DFT results

Q: What does rev-vdW-DF2//r2SCAN+rVV10 give for HCl adsorbed on α-quartz SiO2(0001) with 9.7 F per nm² (coverage 0.70 per nm², intact) (remark: not checked against measurements)?
A: The adsorption energy, defined as E(adsorbate/surface) − E(surface) − E(free adsorbate) is -0.16 eV.